{"compound": "GeMnSe3", "space_group": "No. 148", "system": "300 K", "method": "r2SCAN+rVV10", "phonon frequency at 50% of cumulative κ_lat (grain size 100 nm) [1/cm]": 49, "phonon frequency at 90% of cumulative κ_lat (grain size 100 nm) [1/cm]": 92}
{"compound": "AlS3Y", "space_group": "No. 62", "system": "600 K", "method": "r2SCAN", "phonon frequency at 50% of cumulative κ_lat (grain size 100 nm) [1/cm]": 70, "phonon frequency at 90% of cumulative κ_lat (grain size 100 nm) [1/cm]": 286}
{"compound": "BRb3S3", "space_group": "No. 14", "system": "300 K", "method": "r2SCAN+rVV10", "phonon frequency at 50% of cumulative κ_lat (grain size 100 nm) [1/cm]": 27, "phonon frequency at 90% of cumulative κ_lat (grain size 100 nm) [1/cm]": 82}
{"compound": "Ba6PtS5", "space_group": "No. 12", "system": "600 K", "method": "r2SCAN+rVV10", "phonon frequency at 50% of cumulative κ_lat (grain size 100 nm) [1/cm]": 40, "phonon frequency at 90% of cumulative κ_lat (grain size 100 nm) [1/cm]": 104}